Relaxed structures from a DFT study of these cases:
- C on O's site with added H near the interface of amorphous Al2O3 on amorphous InGaZn4O7
- C on O's site near the interface of amorphous Al2O3 on amorphous InGaZn4O7

They can include metastable forms and reference structures, such as a clean host or a free molecule. Learned potentials proposed many of the starting structures, and made any amorphous part.

A periodic cell (Al52CGa11HIn11O154Zn44, charge +7), relaxed in r2SCAN:
274
Lattice="11 0 0 0 11 0 0 0 25.5228" pbc="T T T"
Al 3.724 1.363 0.028
Zn 3.679 4.438 0.084
Zn 0.644 1.363 0.187
O 5.641 3.98 0.179
O 8.613 7.699 0.186
Al 10.766 4.604 0.412
Zn 2.283 7.01 0.436
Zn 5.164 8.644 0.404
Zn 10.554 7.892 0.504
Ga 6.719 0.469 0.569
O 7.065 9.698 0.603
In 7.577 5.768 0.67
O 3.273 8.848 0.799
Zn 8.666 2.324 1.432
O 6.041 7.165 1.44
O 3.007 5.598 1.451
O 3.972 1.868 1.703
O 10.466 1.545 1.786
O 7.773 3.972 2.066
O 0.918 7.587 2.148
In 7.76 8.395 2.13
O 6.904 1.361 2.16
In 5.73 3.169 2.246
O 10.863 4.462 2.208
Zn 4.474 6.52 2.367
Zn 1.387 5.671 2.594
O 8.752 6.591 2.64
Zn 2.395 8.897 2.598
Zn 10.639 10.852 2.679
Ga 3.043 0.942 3.013
O 9.537 9.301 2.953
O 1.649 10.664 2.973
Zn 0.342 2.723 3.155
O 4.838 4.823 3.257
Zn 10.464 7.613 3.514
In 8.957 4.764 3.62
O 3.766 7.88 3.635
O 6.944 9.553 3.635
Zn 6.273 0.582 3.825
O 4.354 10.941 3.83
O 2.14 2.362 3.852
Zn 5.228 8.992 4.339
O 5.381 2.472 4.378
O 1.923 5.388 4.475
In 3.442 3.804 4.604
Ga 8.637 9.948 4.591
O 10.253 0.11 4.72
O 10.142 3.265 4.712
Zn 5.71 5.715 4.695
O 0.828 8.34 4.928
Zn 1.023 10.297 4.935
Zn 2.499 7.251 4.998
O 9.918 6.249 5.122
O 7.512 4.954 5.213
O 7.663 0.421 5.283
O 6.27 7.333 5.47
Zn 4.173 0.461 5.7
Zn 9.329 1.573 5.714
In 0.337 4.727 5.722
Ga 8.039 6.78 5.823
O 8.803 8.595 5.881
In 6.356 3.254 6.09
O 4.631 4.688 6.072
O 2.302 0.076 6.203
O 5.116 9.784 6.186
In 10.628 7.819 6.616
O 1.706 3.467 6.7
O 3.127 7.647 6.796
Zn 6.624 10.877 6.822
Zn 5.058 8.033 6.894
Zn 1.386 1.559 6.955
O 5.276 1.469 7.071
O 7.984 2.328 7.091
Zn 2.626 9.5 7.381
O 10.564 1.224 7.493
O 0.478 5.964 7.497
O 8.451 6.685 7.682
Zn 4.819 5.362 7.88
O 0.758 8.982 7.876
O 6.21 4.07 8.219
Zn 2.105 6.845 8.205
Zn 9.44 2.449 8.39
Zn 10.809 10.54 8.405
Zn 4.085 0.962 8.497
Ga 2.132 3.771 8.47
O 5.538 7.179 8.547
Zn 6.619 2.209 8.636
O 6.809 10.127 8.646
Zn 7.606 5.23 8.702
O 2.509 1.993 8.8
In 7.572 8.155 8.894
O 3.194 5.175 8.951
Zn 10.577 5.175 9.013
O 3.636 10.143 8.95
O 9.036 4.055 9.38
O 9.287 9.586 9.492
O 0.906 3.849 9.912
O 5.461 1.317 9.991
O 8.392 1.599 9.951
O 2.429 7.578 9.984
Ga 7.978 10.824 9.981
Zn 4.498 7.517 10.104
O 0.743 10.96 10.141
O 10.554 6.643 10.296
Zn 5.343 10.312 10.32
O 7.409 6.605 10.354
In 1.661 1.787 10.722
In 2.444 9.734 10.665
Zn 3.234 5.138 10.943
Zn 10.436 9.783 11.039
Ga 8.28 3.127 11.069
Ga 1.073 7.107 11.122
Zn 8.995 6.203 11.199
O 6.532 3.716 11.255
O 4.349 9.02 11.347
O 7.06 10.016 11.325
Ga 5.201 2.445 11.4
O 3.541 3.311 11.554
O 3.003 0.503 11.736
Zn 6.346 5.604 11.726
O 4.577 6.28 11.729
Zn 0.185 4.26 11.784
O 0.8 8.711 11.937
O 9.262 4.465 11.954
O 0.247 2.307 12.203
O 1.55 5.681 12.244
O 9.7 10.428 12.725
O 8.223 2.045 12.8
Zn 4.462 7.937 12.91
Ga 9.88 1.242 12.956
Zn 7.803 9.793 13.025
O 5.257 1.598 13.097
Al 3.667 0.705 13.343
Zn 3.313 3.462 13.432
O 7.365 6.004 13.436
H 8.337 7.378 13.664
Zn 10.893 8.715 13.695
Zn 8.606 4.523 13.809
O 2.809 7.705 13.918
Al 1.815 6.267 13.987
Ga 6.91 1.608 14.094
O 8.69 8.227 14.055
O 2.652 1.844 14.207
Zn 0.904 2.681 14.186
O 3.999 10.253 14.259
O 10.364 4.123 14.402
O 6.601 3.549 14.533
O 5.606 8.081 14.503
O 6.874 10.665 14.532
O 2.383 4.648 14.563
O 0.33 7.007 14.616
O 10.479 1.437 14.668
O 1.123 9.953 14.666
Al 6.321 6.508 14.77
Al 2.697 9.172 14.897
C 5.585 3.904 15.209
O 5.228 5.14 15.266
Al 5.335 9.703 15.401
Al 0.045 0.062 15.476
O 7.787 1.605 15.823
O 4.814 3.025 15.762
Al 8.399 8.165 15.842
O 9.499 10.133 15.948
Al 10.356 3.929 16.099
O 7.321 6.753 16.184
Al 7.81 10.865 16.168
Al 2.211 4.488 16.346
O 1.009 3.142 16.389
O 2.161 6.278 16.433
Al 0.404 6.999 16.41
O 3.648 9.018 16.427
O 7.056 9.163 16.615
O 5.444 0.12 16.705
O 8.75 3.843 16.891
O 9.748 7.775 16.856
O 10.656 5.452 16.972
O 0.517 0.398 17.117
Al 4.898 1.789 17.087
O 1 8.614 17.082
Al 10.446 9.388 17.348
Al 7.981 2.275 17.493
Al 1.481 1.798 17.586
Al 3.476 6.261 17.725
O 3.271 1.584 17.768
Al 9.05 5.414 17.809
Al 6.609 7.425 17.842
Al 2.552 8.999 17.849
O 3.133 4.505 17.881
O 7.774 0.286 17.976
O 6.235 2.583 18.07
O 5.183 6.386 18.209
Al 6.19 10.449 18.253
O 7.848 6.436 18.625
O 9.319 2.009 18.741
O 2.788 7.476 18.723
O 5.909 8.824 18.914
O 9.699 9.678 18.867
O 2.456 10.342 18.943
O 1.176 2.844 18.989
Al 9.202 0.328 19.414
O 9.438 4.623 19.362
O 5.237 0.369 19.457
Al 3.474 0.782 19.47
Al 10.454 3.175 19.477
Al 2.628 4.09 19.627
Al 5.836 3.086 19.742
O 1.272 5.325 19.996
Al 5.366 5.911 20.007
O 3.98 2.812 20.052
O 6.584 4.651 20.074
O 0.864 8.533 20.198
Al 10.128 8.612 20.198
Al 8.279 5.644 20.297
O 10.844 0.444 20.397
Al 2.085 7.114 20.358
O 3.757 5.436 20.483
O 9.365 7.121 20.488
Al 1.341 10.283 20.539
O 7.937 0.014 20.634
Al 5.098 8.671 20.58
O 2.54 0.576 20.967
O 3.388 8.37 21.036
Al 6.282 0.446 21.116
O 5.975 7.184 21.064
O 6.051 2.184 21.221
O 10.735 3.127 21.194
Al 0.758 4.577 21.535
O 9.662 9.295 21.736
O 5.451 9.978 21.664
Al 10.931 1.494 21.898
Al 4.37 2.626 21.94
O 2.358 3.799 21.979
O 8.517 5.598 22.093
O 1.926 6.562 22.098
Al 9.139 7.347 22.254
Al 8.553 10.555 22.334
Al 3.426 5.335 22.511
O 1.036 10.188 22.473
O 9.377 1.19 22.66
Al 2.475 0.373 22.765
O 4.15 1.128 22.838
O 4.838 4.119 22.789
Al 3.112 8.088 22.803
O 6.935 0.38 22.981
O 7.718 8.013 22.978
O 1.237 1.708 23.104
O 10.913 4.899 23.054
O 4.343 6.829 23.071
Al 6.094 7.246 23.081
O 10.562 7.542 23.297
O 7.664 3.425 23.416
Al 9.079 4.612 23.414
Al 5.165 10.525 23.448
Al 10.715 9.355 23.475
O 3.38 9.829 23.513
Al 7.992 1.72 23.624
Al 0.927 6.391 23.722
Al 1.79 3.332 23.86
Al 6.146 4.255 23.997
O 9.049 9.973 23.991
O 2.407 5.116 24.077
O 5.835 8.854 24.109
O 6.648 5.916 24.176
O 2.05 7.855 24.219
Al 7.788 8.877 24.599
O 3.229 2.789 24.731
Al 2.208 9.57 25.034
O 5.137 0.374 25.131
O 0.571 3.228 25.202
O 9.163 4.723 25.188
O 0.398 9.509 25.177
O 8.049 1.481 25.326
O 2.268 0.355 25.377
O 0.436 6.168 25.478

A periodic cell (Al52CGa11HIn11O154Zn44, charge +5), relaxed in r2SCAN:
274
Lattice="11 0 0 0 11 0 0 0 25.5228" pbc="T T T"
Al 3.613 1.389 0.046
Zn 3.571 4.403 0.127
Zn 0.528 1.342 0.226
O 5.524 3.916 0.191
O 8.567 7.785 0.205
Al 10.654 4.613 0.413
Zn 2.227 6.972 0.396
Zn 5.081 8.695 0.417
Ga 6.638 0.519 0.536
Zn 10.506 7.933 0.519
O 6.986 9.746 0.604
In 7.559 5.837 0.701
O 3.193 8.854 0.801
Zn 8.616 2.315 1.429
O 6.005 7.227 1.425
O 2.975 5.619 1.476
O 3.945 1.905 1.704
O 10.404 1.562 1.846
O 6.884 1.367 2.143
O 7.76 3.987 2.067
O 0.87 7.613 2.105
In 7.728 8.459 2.149
O 10.824 4.495 2.201
In 5.716 3.191 2.267
Zn 4.474 6.522 2.372
Zn 1.346 5.709 2.606
O 8.674 6.604 2.602
Zn 2.373 8.885 2.644
Zn 10.661 10.885 2.755
Ga 3.049 0.959 3.022
O 9.531 9.338 2.992
O 1.654 10.689 2.987
Zn 0.324 2.767 3.177
O 4.899 4.876 3.302
Zn 10.478 7.656 3.509
In 8.938 4.799 3.638
O 3.8 7.89 3.624
O 6.954 9.569 3.706
Zn 6.312 0.581 3.834
O 2.146 2.405 3.832
O 4.384 10.953 3.786
O 5.435 2.473 4.367
Zn 5.242 8.947 4.429
O 1.947 5.45 4.462
In 3.441 3.846 4.599
Ga 8.667 9.999 4.644
O 10.179 3.345 4.726
O 10.296 0.144 4.789
Zn 5.767 5.756 4.804
O 1 8.393 4.823
Zn 1.109 10.361 4.987
O 9.959 6.338 5.055
Zn 2.662 7.252 5.086
O 7.576 4.992 5.296
O 7.668 0.429 5.369
Zn 4.279 0.529 5.642
O 6.386 7.376 5.578
In 0.367 4.807 5.732
Zn 9.422 1.58 5.862
Ga 8.165 6.862 5.881
O 8.937 8.659 5.915
O 4.649 4.665 6.042
In 6.425 3.199 6.104
O 2.417 0.188 6.16
O 4.964 9.714 6.208
In 10.832 7.968 6.524
O 1.774 3.555 6.672
Zn 6.602 10.713 6.845
Zn 1.492 1.638 6.907
O 3.361 7.596 6.855
O 5.403 1.401 7.01
O 8.207 2.479 7.131
Zn 5.404 8.074 7.23
Zn 2.946 9.543 7.278
O 0.542 6.14 7.433
O 10.701 1.407 7.555
O 0.948 9.201 7.7
O 8.659 6.759 7.758
Zn 4.649 5.131 7.896
O 6.146 3.909 8.157
Zn 2.26 6.851 8.207
Zn 7.309 5.406 8.445
O 6.722 9.502 8.361
Zn 0.07 10.724 8.434
Zn 4.177 1.162 8.495
Zn 9.711 2.787 8.505
Ga 1.922 3.796 8.512
Zn 6.938 2.182 8.626
O 5.748 6.671 8.587
O 2.524 2.082 8.869
Zn 10.256 5.655 8.874
O 3.872 10.256 8.883
O 3.082 5.11 9.024
In 8.285 8.372 9.087
O 8.762 4.453 9.292
O 0.377 3.957 9.495
O 9.492 10.023 9.565
O 5.666 1.337 9.832
Zn 5.652 10.189 9.942
O 2.441 7.564 9.964
O 8.597 1.965 10.071
O 1.162 10.865 10.094
O 10.365 6.985 10.313
Zn 5.606 7.242 10.394
In 2.856 9.528 10.581
Ga 8.516 0.236 10.659
In 2.017 1.606 10.875
Ga 8.337 3.633 10.918
Zn 3.502 5.215 10.928
O 7.558 7.552 10.912
Ga 1.032 7.16 11.014
Zn 10.847 9.91 11.117
O 4.788 8.811 11.223
Ga 5.421 2.333 11.326
O 3.691 3.178 11.339
O 7.058 10.426 11.283
O 6.585 3.782 11.389
Zn 0.295 4.268 11.483
O 3.283 0.208 11.78
Zn 9.064 6.676 11.778
O 9.436 4.738 11.947
O 4.913 6.104 11.91
O 1.683 5.674 12.009
O 0.987 8.691 12.022
O 9.637 0.007 12.126
O 0.515 2.431 12.126
Zn 7.527 9.06 12.465
Zn 6.379 5.195 12.736
O 5.522 1.381 12.946
Zn 4.806 7.87 12.928
Ga 10.005 1.554 12.989
O 8.381 2.461 13.183
Zn 3.559 3.392 13.218
Al 3.989 0.501 13.336
O 9.107 8.064 13.339
Al 2.099 6.172 13.748
Zn 0.008 8.536 13.709
Zn 9.03 4.319 13.876
O 3.159 7.584 13.879
O 2.982 1.736 14.032
O 7.711 5.732 14.04
O 5.397 4.052 14.114
O 6.487 8.318 14.143
Zn 1.243 2.483 14.196
Ga 6.981 1.728 14.252
O 2.797 4.671 14.334
O 10.779 3.91 14.44
O 0.598 6.815 14.441
O 4.262 10.044 14.38
O 10.878 1.126 14.494
Al 8.025 7.378 14.612
O 7.162 10.853 14.716
O 1.282 9.656 14.785
C 5.556 3.096 14.919
Al 2.902 8.964 14.961
Al 5.835 9.777 15.262
H 5.501 5.639 15.517
Al 0.286 10.871 15.586
O 4.606 3.007 15.84
O 8.147 1.851 15.91
O 9.653 10.125 15.933
Al 8.211 0.135 16.133
Al 0.049 3.979 16.125
Al 3.047 4.381 16.123
O 1.676 3.227 16.243
Al 0.723 6.762 16.181
O 2.321 6.056 16.284
O 8.838 7.416 16.275
O 5.203 5.642 16.435
O 5.364 0.263 16.633
O 3.228 8.505 16.635
O 10.606 5.559 16.78
O 6.303 8.924 16.773
O 7.834 4.391 16.929
O 0.829 0.504 17.06
O 0.442 8.25 17.109
Al 9.744 8.787 17.063
Al 4.832 1.811 17.228
Al 8.491 2.758 17.342
O 10.242 3.022 17.279
Al 1.553 1.968 17.536
Al 8.949 5.725 17.451
Al 3.523 6.49 17.56
Al 6.303 4.907 17.758
O 7.741 10.994 17.839
O 3.246 1.579 17.923
O 3.384 4.634 17.944
Al 2.02 8.777 17.925
O 5.89 3.036 18.073
Al 6.301 7.763 18.078
Al 6.062 10.426 18.068
O 7.479 6.447 18.292
O 5.033 6.613 18.596
O 2.455 7.261 18.712
O 9.492 9.452 18.674
O 1.209 2.975 18.948
O 8.892 2.035 18.963
O 2.327 10.137 18.953
O 9.326 4.78 19.071
Al 10.36 3.224 19.156
O 5.827 9.036 19.205
Al 8.972 0.238 19.266
O 5.19 0.537 19.323
Al 3.35 0.549 19.39
Al 2.563 4.177 19.493
Al 5.606 3.08 19.817
O 6.414 4.756 19.874
O 1.173 5.291 20.073
Al 9.979 8.597 20.106
O 3.853 3.021 20.182
Al 8.241 5.598 20.194
O 0.707 8.45 20.172
O 10.666 0.306 20.279
Al 5.16 6.003 20.28
O 9.024 7.185 20.343
Al 1.98 7 20.405
Al 1.195 10.201 20.5
O 7.783 10.931 20.581
O 3.567 5.544 20.694
Al 4.948 8.736 20.722
O 2.412 0.523 20.892
Al 6.171 0.497 21.043
O 10.589 3.088 20.954
O 3.251 8.356 21.06
O 5.909 2.22 21.278
O 5.844 7.263 21.26
Al 0.649 4.395 21.495
Al 10.754 1.482 21.718
O 9.496 9.23 21.675
O 5.194 10.153 21.657
Al 4.108 2.714 21.99
O 8.455 5.56 21.988
O 2.246 3.755 22.132
O 1.803 6.618 22.18
Al 8.969 7.372 22.177
Al 8.434 10.559 22.261
O 0.913 10.12 22.401
O 9.232 1.204 22.545
Al 3.27 5.374 22.621
Al 2.306 0.37 22.696
O 4.722 4.172 22.847
Al 2.929 8.103 22.834
O 3.926 1.195 22.871
O 6.826 0.392 22.953
O 1.029 1.676 23.011
O 10.812 4.803 23.013
O 7.613 7.963 23.06
O 4.188 6.877 23.208
Al 5.95 7.281 23.196
O 10.409 7.506 23.232
O 7.558 3.444 23.403
Al 8.973 4.618 23.383
Al 10.604 9.328 23.438
Al 5.013 10.613 23.441
O 3.223 9.866 23.529
Al 7.889 1.727 23.572
Al 0.775 6.38 23.714
Al 1.605 3.319 23.875
O 8.953 9.998 23.919
Al 6.046 4.255 24.042
O 5.724 8.934 24.1
O 2.252 5.138 24.16
O 6.544 5.916 24.23
O 1.875 7.893 24.261
Al 7.714 8.926 24.603
O 3.029 2.794 24.778
O 5.043 0.439 25.116
O 0.269 9.568 25.142
Al 2.093 9.596 25.072
O 0.384 3.195 25.199
O 9.062 4.765 25.155
O 7.988 1.505 25.284
O 2.163 0.364 25.48
O 0.3 6.179 25.468

A periodic cell (Al52CGa11HIn11O154Zn44, charge +7), relaxed in r2SCAN:
274
Lattice="11 0 0 0 11 0 0 0 25.5228" pbc="T T T"
Al 3.657 1.372 0.059
Zn 3.611 4.42 0.122
Zn 0.57 1.34 0.213
O 5.571 3.952 0.186
O 8.583 7.778 0.2
Al 10.672 4.607 0.405
Zn 2.272 6.963 0.41
Zn 10.533 7.917 0.441
Zn 5.136 8.673 0.408
Ga 6.688 0.51 0.533
O 7.027 9.738 0.617
In 7.578 5.838 0.673
O 3.253 8.845 0.82
Zn 8.663 2.305 1.431
O 3.021 5.617 1.5
O 6.053 7.217 1.465
O 4.009 1.853 1.732
O 10.453 1.551 1.865
O 7.791 3.991 2.061
O 0.926 7.607 2.134
O 6.939 1.351 2.151
In 5.751 3.174 2.227
O 10.85 4.482 2.211
In 7.775 8.473 2.158
Zn 4.507 6.525 2.392
Zn 1.38 5.694 2.6
O 8.745 6.626 2.619
Zn 2.426 8.883 2.634
Zn 10.688 10.878 2.777
O 1.704 10.681 3.017
Ga 3.114 0.938 3.061
O 9.554 9.346 3.073
Zn 0.373 2.753 3.188
O 4.896 4.84 3.312
Zn 10.489 7.638 3.468
In 8.992 4.798 3.606
O 3.857 7.901 3.669
Zn 6.355 0.552 3.828
O 7.013 9.584 3.756
O 2.19 2.372 3.881
O 4.416 10.9 3.885
O 5.463 2.418 4.308
O 1.976 5.44 4.488
Zn 5.312 8.95 4.464
In 3.469 3.834 4.632
O 10.211 3.347 4.747
Zn 5.845 5.691 4.731
Ga 8.698 10.008 4.723
O 10.339 0.143 4.846
O 1.002 8.419 4.86
Zn 2.633 7.269 5.046
Zn 1.168 10.385 4.971
O 9.94 6.386 5.099
O 7.62 4.941 5.275
O 7.716 0.458 5.469
O 6.401 7.308 5.542
Zn 4.347 0.432 5.73
In 0.371 4.829 5.747
Zn 9.454 1.615 5.884
Ga 8.177 6.818 5.913
In 6.511 3.106 5.954
O 4.825 4.534 6.083
O 8.873 8.699 6.095
O 2.458 0.146 6.24
O 5.223 9.688 6.357
In 10.824 8.028 6.526
O 1.788 3.553 6.666
O 3.311 7.61 6.849
Zn 1.485 1.642 6.882
O 5.444 1.438 7.043
Zn 6.72 10.756 7.038
Zn 5.277 7.907 7.093
O 8.166 2.61 7.151
O 0.46 6.177 7.435
Zn 2.894 9.529 7.378
O 10.694 1.393 7.586
Zn 4.607 5.188 7.837
O 8.523 6.706 7.82
O 0.969 9.117 7.849
Zn 2.136 6.915 8.207
Zn 4.141 1.094 8.463
Ga 1.913 3.787 8.517
Zn 0.154 10.738 8.501
Zn 6.924 2.082 8.563
Zn 9.726 2.783 8.563
Zn 7.22 5.362 8.646
O 5.746 6.743 8.588
O 5.855 3.911 8.73
O 2.52 2.072 8.875
O 3.02 5.189 8.903
Zn 10.174 5.636 8.86
O 3.881 10.21 8.934
In 8.285 8.414 9.005
O 7.092 10.24 8.995
O 0.333 3.992 9.434
O 8.709 4.402 9.359
O 9.612 9.919 9.562
O 5.538 1.487 9.88
O 8.505 1.88 9.992
O 2.426 7.469 10.063
O 1.232 10.87 10.214
O 10.277 6.962 10.313
Ga 8.325 0.082 10.402
Ga 5.252 3.234 10.374
Zn 5.632 7.343 10.405
Zn 5.461 10.525 10.366
In 2.837 9.478 10.628
Zn 3.31 5.634 10.812
In 2.169 1.611 10.941
O 7.555 7.745 10.913
Ga 8.327 3.499 11
O 3.557 3.473 11.098
Ga 0.902 7.181 11.052
Zn 10.821 9.911 11.142
O 4.81 8.847 11.288
O 6.601 3.882 11.425
Zn 0.217 4.292 11.434
O 3.596 0.198 11.705
Zn 8.976 6.649 11.784
O 6.952 10.807 11.808
O 0.489 2.437 11.939
O 4.876 6.144 11.872
O 9.373 4.723 11.985
O 1.57 5.708 12.047
O 9.476 10.939 11.994
O 0.958 8.701 12.057
Zn 7.497 9.04 12.517
Ga 10.118 1.464 12.746
Zn 6.322 5.241 12.756
O 8.43 2.333 12.904
Zn 3.429 3.637 12.95
Zn 4.751 7.847 12.991
Ga 7.263 0.938 13.284
Al 3.834 0.464 13.405
O 9.032 8.005 13.371
O 2.787 1.851 13.545
Zn 10.93 8.514 13.747
O 5.424 1.48 13.774
Al 2.011 6.191 13.789
O 5.455 3.703 13.904
Zn 8.93 4.221 13.907
O 3.096 7.58 13.918
O 7.622 5.668 14.087
O 6.394 8.25 14.149
Zn 1.148 2.542 14.229
O 10.88 1.048 14.313
O 2.808 4.71 14.306
C 5.173 2.62 14.431
O 10.702 3.891 14.447
O 4.171 10.028 14.421
O 0.533 6.825 14.503
Al 7.943 7.324 14.666
O 7.227 10.684 14.659
O 1.224 9.641 14.785
Al 2.821 8.934 15.04
H 5.358 5.238 15.305
Al 5.814 9.697 15.322
O 4.501 2.557 15.516
Al 0.2 10.869 15.536
O 7.96 1.955 15.879
O 9.585 10.173 15.956
Al 8.147 0.265 16.106
Al 10.966 4.002 16.146
Al 3.061 4.467 16.117
O 4.871 5.207 16.137
O 1.65 3.278 16.187
Al 0.634 6.78 16.255
O 8.726 7.416 16.315
O 2.228 6.047 16.358
O 5.329 0.033 16.591
O 3.146 8.452 16.71
O 10.488 5.577 16.777
O 6.383 8.818 16.787
O 0.783 0.565 16.952
Al 4.788 1.609 17.014
O 7.57 4.545 17.093
Al 9.645 8.815 17.091
O 10.076 3.052 17.235
O 0.363 8.266 17.173
Al 8.286 2.834 17.343
Al 1.57 1.969 17.449
Al 3.518 6.713 17.447
Al 8.844 5.738 17.542
Al 5.807 4.647 17.685
O 7.691 0.015 17.814
O 3.252 1.578 17.799
O 5.819 2.779 17.844
O 3.506 4.578 17.94
Al 6.057 10.383 18.099
Al 6.5 7.748 18.165
Al 1.882 8.8 18.194
O 5.206 6.51 18.292
O 7.834 6.734 18.737
O 9.399 9.463 18.715
O 1.173 2.955 18.847
O 2.573 7.264 18.779
O 2.425 10.304 18.924
O 8.799 2.052 18.96
Al 10.305 3.172 19.117
O 9.375 4.75 19.072
Al 8.918 0.263 19.247
O 5.789 9.004 19.199
O 5.228 0.602 19.319
Al 3.368 0.761 19.422
Al 2.562 4.091 19.416
Al 5.523 2.78 19.633
O 6.081 4.503 19.564
O 0.844 8.687 19.898
O 1.267 5.242 20.047
O 3.748 2.798 20.101
Al 5.222 5.907 20.134
Al 10.126 8.707 20.106
Al 8.601 5.818 20.187
O 10.675 0.359 20.257
Al 2.203 6.841 20.439
O 9.707 7.106 20.538
Al 1.254 10.353 20.451
O 7.787 10.919 20.598
O 3.629 5.527 20.669
Al 4.964 8.704 20.731
O 2.433 0.611 20.934
O 10.635 3.09 20.927
Al 6.196 0.485 21.104
O 3.283 8.32 21.08
O 5.862 2.206 21.249
O 5.869 7.185 21.154
Al 0.687 4.397 21.481
Al 10.78 1.505 21.723
O 9.57 9.27 21.683
O 5.225 10.12 21.674
Al 4.147 2.682 21.967
O 8.435 5.65 21.961
O 2.286 3.75 22.141
O 1.836 6.601 22.183
Al 9.125 7.434 22.225
Al 8.47 10.566 22.268
O 0.95 10.146 22.387
O 9.262 1.208 22.547
Al 3.332 5.348 22.633
Al 2.331 0.38 22.725
O 4.746 4.142 22.846
Al 2.977 8.094 22.849
O 3.957 1.189 22.914
O 6.851 0.408 22.96
O 1.046 1.683 23.047
O 10.816 4.857 22.975
O 7.667 7.999 22.992
Al 6.021 7.255 23.128
O 4.249 6.866 23.187
Al 8.972 4.67 23.343
O 7.594 3.459 23.374
O 10.477 7.571 23.356
Al 10.66 9.394 23.468
O 3.26 9.854 23.546
Al 5.038 10.599 23.457
Al 7.928 1.746 23.57
Al 0.822 6.375 23.726
Al 1.656 3.304 23.888
O 8.984 10.012 23.936
Al 6.083 4.256 24.015
O 5.786 8.909 24.099
O 2.296 5.133 24.167
O 6.607 5.915 24.192
O 1.935 7.88 24.283
Al 7.736 8.921 24.583
O 3.059 2.792 24.833
O 5.085 0.415 25.135
O 9.092 4.789 25.131
Al 2.151 9.589 25.09
O 0.411 3.197 25.199
O 0.326 9.589 25.17
O 8.013 1.528 25.285
O 2.209 0.354 25.499
O 0.354 6.165 25.492
